Simulation summary

K₂H₂TeS in Cm; HISS (remark: doubtful); enthalpy of mixing ΔH_mix from the P1 end members KHTe and KHS: 11.59 meV/atom